Simulation summary

Compound; System; Functional; Remark; Lower bound of the atomic layer deposition temperature window, scanned over 50–400 °C [°C]
thermal ALD of Co on Co(0001) from Co(iPr-amd)2, then O2, then CH3OH; doses: 10 Pa for 2 s then 100 Pa for 10 s then 100 Pa for 10 s, with 5 s purges, iPr-amd: N,N'-diisopropylacetamidinate; a mean-field microkinetic model on optB88-vdW//rev-vdW-DF2 (worse than guessing on published processes); "this model missed its lab check; the precursor already loosens a ligand as it lands; the model has no sink for the precursor's carbon, so any that stays limits growth; saturation is unsure, as dense layers rebuild the surface"; 300